Simulation summary

- HfO2 (Pca21), Y on Hf's site next to Y on Hf's site: HSE06 hybrid DFT (remark: the host may rearrange around Y_Hf–Y_Hf(+2)) μ_spin(q = +2) 2 μB